Calculated properties

formula & symmetry & case & method & electron work function [eV] \\
\hline
ruthenium aluminide (RuAl) & - & thin film exposing the (110) face, thickness of about 11 Å, with substitution of the outermost Al by Ta & WC & 4.97 \\
tungsten molybdenum silicide (WMoSi4) & C2/m & (100) surface, thickness t = 11.8 Å & DFT-PBE & 4.49 \\
Si3C(11-20) slab & R3m & thickness t = 13.2 Å & DFT-PBEsol & 4.67 \\
RuPt4 intermetallic & - & thin film exposing the (001) face, t_film ≈ 14 Å, surface ∥ parent {110}_cubic & DFT-PBEsol & 5.02 \\
FeB-type titanium monosilicide(100) slab & Pnma & thickness t = 13.1 Å & DFT (r2SCAN) & 2.92 \\
Ir2Pd3 intermetallic & Immm & (001) surface, thickness t = 13.6 Å & DFT-PBEsol & 4.99 \\
niobium nitride (NbN) & - & thin film exposing the (11-20) face, thickness of about 9 Å, with substitution of the outermost Nb by Ta & DFT-PBE & 4.48 \\
IrCoGeSi & - & thin film exposing the (100) face, around 14 Å in thickness, indices relative to the ordered structure's axes, outermost Ge exchanged for Pd & DFT-PBE & 4.73 \\